| formula | space group | case | theory | remark | result |
|---|---|---|---|---|---|
| diamond cubic elemental silicon | Fd3̄m | sulfur-germanium pair (S_Si–Ge_Si), q = +1, S = 1/2, approximately C_3v symmetry | r²SCAN on HSE06 geometries | - | integrated spin density summed over all Ge sites 0.34 electrons; integrated spin density summed over all S sites 0.05 electrons; integrated spin density summed over all Si sites 0.61 electrons |
| zinc-blende SiGe | F-43m | S on Si's site, an ordered alloy, charge +1, spin 1/2, about Td symmetry | PBEsol on HSE06 geometries | - | integrated spin density summed over all Ge sites 0.64 electrons; integrated spin density summed over all S sites 0.06 electrons; integrated spin density summed over all Si sites 0.30 electrons |
| argutite (germanium oxide) | - | manganese replacing germanium, charge 0, spin 3/2, about D2h symmetry | DFT-HSE06 | - | integrated spin density summed over all Ge sites 0.03 electrons; integrated spin density summed over all Mn sites 2.93 electrons; integrated spin density summed over all O sites 0.05 electrons |
| cubic yttrium(III) oxide | - | hydrogen-germanium pair (Hᵢ–Ge_Y), charge state +1, total spin 1/2, Y site with CN = 6 (avg. Y–O 2.28 Å), point group ≈ C1 | PBEsol on HSE06 geometries | this charge is never the stable one | integrated spin density summed over all Ge sites 0.31 electrons; integrated spin density summed over all H sites 0.15 electrons; integrated spin density summed over all O sites 0.51 electrons; integrated spin density summed over all Y sites 0.04 electrons |
| monoclinic ZrO2 | P21/c | Ge on Zr's site next to Nb on Zr's site, charge -2, spin 1/2, about C1 symmetry | PBEsol on HSE06 geometries | - | integrated spin density summed over all Ge sites 0.00 electrons; integrated spin density summed over all Nb sites 0.64 electrons; integrated spin density summed over all O sites 0.23 electrons; integrated spin density summed over all Zr sites 0.13 electrons |